{"formula": "MgZn5O6", "sg": "P3m1, trigonal", "case": "N_O center (site 3 of 6), 16.7% N", "xc": "DFT (PBE)", "net spin magnetisation per cell [μ_B]": 0.951, "maximum local spin moment [μ_B]": 0.646}
{"formula": "cubic perovskite barium zirconate", "case": "V_Zr^{×} center, 40-atom cell", "xc": "DFT (PBE)", "remark": "doubtful: the moment doesn't fit the electron count, so bands are partly filled on this k-mesh", "net spin magnetisation per cell [μ_B]": 3.009, "maximum local spin moment [μ_B]": 0.412}
{"formula": "Ac2O2BrCl", "sg": "P4mm", "case": "Se substituting for Cl, 1 in 4", "xc": "DFT (LDA)", "net spin magnetisation per cell [μ_B]": 1, "maximum local spin moment [μ_B]": 0.388}
{"formula": "Li2BaMgP2O8", "sg": "P-3, trigonal", "case": "Ge_P center, 1 in 6", "xc": "DFT (PBEsol)", "net spin magnetisation per cell [μ_B]": 1, "maximum local spin moment [μ_B]": 0.361}
{"formula": "Cd4Zn2S3Se3", "sg": "P3m1, trigonal", "case": "V_Cd^{×} center (site 4 of 4), 36-atom cell", "xc": "DFT (PBE)", "remark": "doubtful: the moment doesn't fit the electron count, so bands are partly filled on this k-mesh", "net spin magnetisation per cell [μ_B]": 1.112, "maximum local spin moment [μ_B]": 0.156}
{"formula": "Cs2LiIrC6N6", "sg": "Fm-3m, cubic", "case": "V_Cs^{×} center, 32-atom cell", "xc": "DFT (r2SCAN)", "net spin magnetisation per cell [μ_B]": 1, "maximum local spin moment [μ_B]": 0.254}
{"formula": "monoclinic cesium dihydrogen phosphate", "sg": "P2_1/m, monoclinic", "case": "V_Cs^{×} center, 32-atom cell", "xc": "rev-vdW-DF2", "net spin magnetisation per cell [μ_B]": 1}
{"formula": "Ga4Al3As7", "sg": "Cm, monoclinic", "case": "Pb_Ga center (site 3 of 4), 1 in 12", "xc": "PW91", "remark": "doubtful", "net spin magnetisation per cell [μ_B]": 0.286, "maximum local spin moment [μ_B]": 0.045}
{"formula": "Li2SnWO6", "sg": "R3", "case": "neutral W vacancy, 40-atom cell", "xc": "DFT (r2SCAN)", "net spin magnetisation per cell [μ_B]": 6, "maximum local spin moment [μ_B]": 0.745}
{"formula": "Ga5AlPAs5", "sg": "Pm", "case": "Fe substituting for Ga (site 1 of 5), 1 in 10", "xc": "DFT (PBE)", "remark": "doubtful: the moment doesn't fit the electron count, so bands are partly filled on this k-mesh", "net spin magnetisation per cell [μ_B]": 3.147, "maximum local spin moment [μ_B]": 2.706}
{"formula": "SnSSe", "sg": "P3m1, trigonal", "case": "V_Se^{×} center (site 1 of 2), 24-atom cell", "xc": "DFT (LDA)", "net spin magnetisation per cell [μ_B]": 0.022, "maximum local spin moment [μ_B]": 0.003}
{"formula": "tantalum pentoxide", "sg": "Cmmm, orthorhombic", "case": "V_O^{×} center (site 1 of 3), 28-atom cell", "xc": "DFT (r2SCAN)", "remark": "doubtful: the moment doesn't fit the electron count, so bands are partly filled on this k-mesh", "net spin magnetisation per cell [μ_B]": 1.188, "maximum local spin moment [μ_B]": 0.257}
{"formula": "rhombohedral Al4C3", "sg": "R-3m", "case": "neutral C vacancy (6-fold site), 49-atom cell", "xc": "optB88-vdW", "remark": "doubtful", "net spin magnetisation per cell [μ_B]": 2}
{"formula": "ordered Ge1.5Si1.5N4", "sg": "P-6, hexagonal", "case": "Si_N^{×} center (next to 3 Si), 28-atom cell", "xc": "DFT (r2SCAN)", "remark": "doubtful", "net spin magnetisation per cell [μ_B]": 0.499, "maximum local spin moment [μ_B]": 0.140}
{"formula": "MgZn2In2O6", "sg": "R3m", "case": "N substituting for O (next to 1 In and 3 Zn), 16.7% N", "xc": "BLYP+D3", "remark": "doubtful", "net spin magnetisation per cell [μ_B]": 0.401, "maximum local spin moment [μ_B]": 0.287}
{"formula": "tetragonal magnesium fluoride", "case": "In_Mg center, 1 in 8", "xc": "PBEsol+D3", "net spin magnetisation per cell [μ_B]": 0.926, "maximum local spin moment [μ_B]": 0.291}
{"formula": "hafnium oxide", "sg": "P4_2/nmc, tetragonal", "case": "Y_Hf center, under +0.75% of biaxial strain in the (001) plane, 1 in 8", "xc": "DFT (PBE)", "net spin magnetisation per cell [μ_B]": 0.998, "maximum local spin moment [μ_B]": 0.070}
{"formula": "LaCrAsS", "sg": "P4/nmm", "case": "neutral Cr-on-As antisite, 32-atom cell", "xc": "hybrid DFT (HSE06)", "net spin magnetisation per cell [μ_B]": 0.353, "maximum local spin moment [μ_B]": 3.366}
{"formula": "cubic rubidium magnesium hydride", "case": "Ba_Rb center, 1 in 8", "xc": "DFT (PBE)", "remark": "doubtful", "net spin magnetisation per cell [μ_B]": 0.000, "maximum local spin moment [μ_B]": 0.000}
{"formula": "GeSi3O8", "sg": "C2", "case": "neutral Cu interstitial, 24-atom cell", "xc": "DFT (LDA)", "net spin magnetisation per cell [μ_B]": 1, "maximum local spin moment [μ_B]": 0.299}
{"formula": "KNaMg2As2", "sg": "Pmm2", "case": "Si substituting for As (site 2 of 2), under -1.5% of biaxial strain in the (100) plane, 1 in 8", "xc": "DFT (PBEsol)", "remark": "doubtful", "net spin magnetisation per cell [μ_B]": 0.331, "maximum local spin moment [μ_B]": 0.049}
{"formula": "ordered CoGe0.25Si0.75", "sg": "R3, rhombohedral", "case": "Cu_Ge center, 1 in 4", "xc": "DFT (PBE)", "remark": "doubtful: the moment doesn't fit the electron count, so bands are partly filled on this k-mesh", "net spin magnetisation per cell [μ_B]": 2.752, "maximum local spin moment [μ_B]": 0.226}
{"formula": "ZnAl2Se4", "sg": "I-4", "case": "Ge substituting for Al (site 1 of 2), 1 in 10", "xc": "WC", "net spin magnetisation per cell [μ_B]": 0.955, "maximum local spin moment [μ_B]": 0.115}
{"formula": "ordered Sc0.5Al0.5N", "sg": "R3m, rhombohedral", "case": "Si_N center (next to 3 Al and 1 Sc), 1 in 14", "xc": "DFT (PBE)", "net spin magnetisation per cell [μ_B]": 1, "maximum local spin moment [μ_B]": 0.203}